β-Si₃N₄ [#176], Ti(Si), spin-1/2 center with charge -1, near-Cs symmetry; HSE06; spin population summed over all N atoms: 0.10 electrons; spin population summed over all Si atoms: 0.06 electrons; spin population summed over all Ti atoms: 0.84 electrons